Computed values

Q: What does harmonic transition-state theory on RPBE//rev-vdW-DF2 give for RuO<sub>3</sub>(OH)* → RuO<sub>3</sub>* + OH* on Ru(10-15)?
A: The log10 of the forward rate constant in s⁻¹ (200 °C) is 11.0, the log10 of the forward rate constant in s⁻¹ (300 °C) is 11.4, the log10 of the forward rate constant in s⁻¹ (400 °C) is 11.7 and the log10 of the backward rate constant in s⁻¹ (300 °C, per site at unit coverages) is 3.4.

Q: What does harmonic transition-state theory on r2SCAN+rVV10//rev-vdW-DF2 give for the reaction SiF* → F* + Si* on Ni/Si-terminated NiSi(010) (axes b < a < c) (remark: the same calculation in rev-vdW-DF2 missed its lab check on barriers)?
A: The log10 of the forward rate constant in s⁻¹ (200 °C) is 3.7, the log10 of the forward rate constant in s⁻¹ (300 °C) is 5.3, the log10 of the forward rate constant in s⁻¹ (400 °C) is 6.3 and the log10 of the backward rate constant in s⁻¹ (300 °C, per site at unit coverages) is 4.5.

Task: estimate the harmonic transition-state theory on optB88-vdW//rev-vdW-DF2 result for CH<sub>3</sub>CH<sub>2</sub>CH<sub>2</sub>CH<sub>3</sub>(a) → CH<sub>3</sub>CH<sub>2</sub>CH<sub>2</sub>CH<sub>2</sub>(a) + H(a) on TiN(100)-N/Ti (remark: the same calculation in rev-vdW-DF2 missed its lab check on barriers).
Answer: log10 of the forward rate constant in s⁻¹ (200 °C) -3.7, log10 of the forward rate constant in s⁻¹ (300 °C) -1.0, log10 of the forward rate constant in s⁻¹ (400 °C) 0.8, log10 of the backward rate constant in s⁻¹ (300 °C, per site at unit coverages) 7.3 and log10 of the reaction probability per collision from the gas (300 °C) -12.1

Task: estimate the harmonic transition-state theory on RPBE//rev-vdW-DF2 result for the reaction TiI4* + SiI3* → TiI3* + SiI4* on Si-terminated TiSi(210) (axes b < c < a) (remark: an adsorbate has partly split; close to its periodic image, so may depend on the cell's size; a lower path, on which other bonds change too, may exist; a much lower path may exist).
Answer: log10 of the forward rate constant in s⁻¹ (200 °C, per site at unit coverages) -8.9, log10 of the forward rate constant in s⁻¹ (300 °C, per site at unit coverages) -5.3, log10 of the forward rate constant in s⁻¹ (400 °C, per site at unit coverages) -2.7 and log10 of the backward rate constant in s⁻¹ (300 °C, per site at unit coverages) -3.9

Task: estimate the harmonic transition-state theory on r2SCAN+rVV10//rev-vdW-DF2 result for the reaction SiH* → H* + Si* on W(110) (remark: the same calculation in rev-vdW-DF2 missed its lab check on barriers; the saddle is mainly another motion than the bond's breaking).
Answer: log10 of the forward rate constant in s⁻¹ (200 °C) 9.7, log10 of the forward rate constant in s⁻¹ (300 °C) 10.3, log10 of the forward rate constant in s⁻¹ (400 °C) 10.7 and log10 of the backward rate constant in s⁻¹ (300 °C, per site at unit coverages) 6.7

Task: estimate the harmonic transition-state theory on optB88-vdW//rev-vdW-DF2 result for H atom transfer from adsorbed CH<sub>2</sub>NH to the Si-terminated CoSi<sub>2</sub>(111) surface, leaving CH<sub>2</sub>N* (remark: the same calculation in rev-vdW-DF2 missed its lab check on barriers).
Answer: log10 of the forward rate constant in s⁻¹ (200 °C) -0.2, log10 of the forward rate constant in s⁻¹ (300 °C) 2.2, log10 of the forward rate constant in s⁻¹ (400 °C) 3.8, log10 of the backward rate constant in s⁻¹ (300 °C, per site at unit coverages) 1.6 and log10 of the reaction probability per collision from the gas (300 °C) -2.6

Q: What does harmonic transition-state theory on r2SCAN+rVV10//rev-vdW-DF2 give for the reaction CH3C(O)O* → CH2C(O)O* + H* on Ir(111) (remark: the same calculation in rev-vdW-DF2 missed its lab check on barriers)?
A: The log10 of the forward rate constant in s⁻¹ (200 °C) is 0.9, the log10 of the forward rate constant in s⁻¹ (300 °C) is 2.9, the log10 of the forward rate constant in s⁻¹ (400 °C) is 4.3 and the log10 of the backward rate constant in s⁻¹ (300 °C, per site at unit coverages) is 5.1.

Task: estimate the harmonic transition-state theory on r2SCAN+rVV10//rev-vdW-DF2 result for H loss from CH<sub>3</sub>N* to give CH<sub>2</sub>N* and H* on the Si-terminated (10-11) facet of hexagonal-phase MoSi<sub>2</sub> (remark: the same calculation in rev-vdW-DF2 missed its lab check on barriers).
Answer: log10 of the forward rate constant in s⁻¹ (200 °C) 5.3, log10 of the forward rate constant in s⁻¹ (300 °C) 6.7, log10 of the forward rate constant in s⁻¹ (400 °C) 7.6 and log10 of the backward rate constant in s⁻¹ (300 °C, per site at unit coverages) 7.4

Task: estimate the harmonic transition-state theory on RPBE//rev-vdW-DF2 result for the loss of one O atom from adsorbed MoOCl<sub>4</sub> to the Mo(110) surface, leaving MoCl<sub>4</sub>* and O*, at a NH precoverage of 10.7 per nm² (simulation cell of 1.12 nm² in the surface plane) (remark: the layer rearranges into a higher form than its reference, and a lower one may exist; may be too fast, as any rise to the separated fragments isn't counted).
Answer: log10 of the forward rate constant in s⁻¹ (200 °C) 4.5, log10 of the forward rate constant in s⁻¹ (300 °C) 6.0, log10 of the forward rate constant in s⁻¹ (400 °C) 7.1 and log10 of the reaction probability per collision from the gas (300 °C, if the layer doesn't block it) -2.5

Task: estimate the harmonic transition-state theory on r2SCAN+rVV10//rev-vdW-DF2 result for the reaction Mo(N(CH3)2)4* → Mo(CH3NCH2)(N(CH3)2)3* + H* on Mo/N-terminated β-Mo2N(001) (remark: the same calculation in rev-vdW-DF2 missed its lab check on barriers; may include the slab's own magnetism).
Answer: log10 of the forward rate constant in s⁻¹ (200 °C) 6.5, log10 of the forward rate constant in s⁻¹ (300 °C) 7.6, log10 of the forward rate constant in s⁻¹ (400 °C) 8.3, log10 of the backward rate constant in s⁻¹ (300 °C, per site at unit coverages) 3.6 and log10 of the reaction probability per collision from the gas (300 °C) 0.0

Task: estimate the harmonic transition-state theory on optB88-vdW//rev-vdW-DF2 result for the loss of one H atom from adsorbed HCOOH to the Co(0001) surface, leaving HCOO* and H* (remark: the same calculation in rev-vdW-DF2 missed its lab check on barriers).
Answer: log10 of the forward rate constant in s⁻¹ (200 °C) 11.1, log10 of the forward rate constant in s⁻¹ (300 °C) 11.5, log10 of the forward rate constant in s⁻¹ (400 °C) 11.8, log10 of the backward rate constant in s⁻¹ (300 °C, per site at unit coverages) 3.8 and log10 of the reaction probability per collision from the gas (300 °C) -0.1

Q: What does harmonic transition-state theory on r2SCAN+rVV10//rev-vdW-DF2 give for the reaction TiI2* → TiI* + I* on Si-terminated C54-TiSi2(111) (remark: the same calculation in rev-vdW-DF2 missed its lab check on barriers)?
A: The log10 of the forward rate constant in s⁻¹ (200 °C) is 9.4, the log10 of the forward rate constant in s⁻¹ (300 °C) is 9.9, the log10 of the forward rate constant in s⁻¹ (400 °C) is 10.2 and the log10 of the backward rate constant in s⁻¹ (300 °C, per site at unit coverages) is 11.4.

Q: What does harmonic transition-state theory on rev-vdW-DF2 give for the loss of one H atom from adsorbed CH<sub>3</sub>CH(CH<sub>3</sub>)NC(CH<sub>3</sub>)NC(CH<sub>3</sub>)CH<sub>3</sub> to the Cu(111) surface, leaving CH<sub>3</sub>CH(CH<sub>3</sub>)NC(CH<sub>3</sub>)NC(CH<sub>2</sub>)CH<sub>3</sub>* and H* (remark: this method missed its lab check on barriers)?
A: The log10 of the forward rate constant in s⁻¹ (200 °C) is 9.0, the log10 of the forward rate constant in s⁻¹ (300 °C) is 9.9, the log10 of the forward rate constant in s⁻¹ (400 °C) is 10.6, the log10 of the backward rate constant in s⁻¹ (300 °C, per site at unit coverages) is 7.5 and the log10 of the reaction probability per collision from the gas (300 °C) is -1.3.

Q: What does harmonic transition-state theory on rev-vdW-DF2 give for the reaction CH3CH(CH3)NC(CH3)NC(CH3)CH3* → CH3CH(CH3)NC(CH3)NC(CH2)CH3* + H* on Ni-terminated δ-Ni2Si(100) (axes b < a < c) (remark: this method missed its lab check on barriers)?
A: The log10 of the forward rate constant in s⁻¹ (200 °C) is 7.1, the log10 of the forward rate constant in s⁻¹ (300 °C) is 8.1, the log10 of the forward rate constant in s⁻¹ (400 °C) is 8.7, the log10 of the backward rate constant in s⁻¹ (300 °C, per site at unit coverages) is 6.9 and the log10 of the reaction probability per collision from the gas (300 °C) is 0.0.

Q: What does harmonic transition-state theory on optB88-vdW//rev-vdW-DF2 give for the reaction chd* → cyclo[CH2CHCHCHCHCH]* + H* on Rh(211) (chd: 1,3-cyclohexadiene) (remark: the same calculation in rev-vdW-DF2 missed its lab check on barriers)?
A: The log10 of the forward rate constant in s⁻¹ (200 °C) is 8.5, the log10 of the forward rate constant in s⁻¹ (300 °C) is 9.2, the log10 of the forward rate constant in s⁻¹ (400 °C) is 9.7, the log10 of the backward rate constant in s⁻¹ (300 °C, per site at unit coverages) is 6.3 and the log10 of the reaction probability per collision from the gas (300 °C) is 0.0.

Q: What does harmonic transition-state theory on RPBE//rev-vdW-DF2 give for the reaction cyclo[C(CH2CH3)CH2CH2CH2CH2]* → cyclo[C(CH2CH3)CH2CH2CH2CH]* + H* on Al-terminated RuAl(100)?
A: The log10 of the forward rate constant in s⁻¹ (200 °C) is 3.0, the log10 of the forward rate constant in s⁻¹ (300 °C) is 4.9, the log10 of the forward rate constant in s⁻¹ (400 °C) is 6.2 and the log10 of the backward rate constant in s⁻¹ (300 °C, per site at unit coverages) is 6.4.

Task: estimate the harmonic transition-state theory on r2SCAN+rVV10//rev-vdW-DF2 result for CH<sub>2</sub>CCH<sub>2</sub>(a) → CH<sub>2</sub>CCH(a) + H(a) on IrAl(110)-Al/Ir (remark: the same calculation in rev-vdW-DF2 missed its lab check on barriers).
Answer: log10 of the forward rate constant in s⁻¹ (200 °C) 9.6, log10 of the forward rate constant in s⁻¹ (300 °C) 10.2, log10 of the forward rate constant in s⁻¹ (400 °C) 10.6, log10 of the backward rate constant in s⁻¹ (300 °C, per site at unit coverages) 0.4 and log10 of the reaction probability per collision from the gas (300 °C) 0.0